First-principles data

Crystal & Symmetry & Method & Remark & Net magnetic moment [μB per atom] \\
\hline
ZnH6C5O4 & #13 & r2SCAN+rVV10 & - & 0.0 \\
PbTiO4 & #109 & r²SCAN & - & 0.0 \\
monoclinic potassium trifluorochromate(II) & - & r2SCAN+U & - & 0.0 \\
CdZn4TeSe4 & Imm2 & r²SCAN & - & 0.0 \\
Zr8N8HI8 & #25 & r2SCAN+rVV10 & - & 0.0 \\
ErPdAs & #194 & r²SCAN & 4f moments left out & 0.0 \\
BiGeTe3 & P-31m & rev-vdW-DF2 & - & 0.0 \\
ScPd6Sn & #225 & r²SCAN & - & 0.0 \\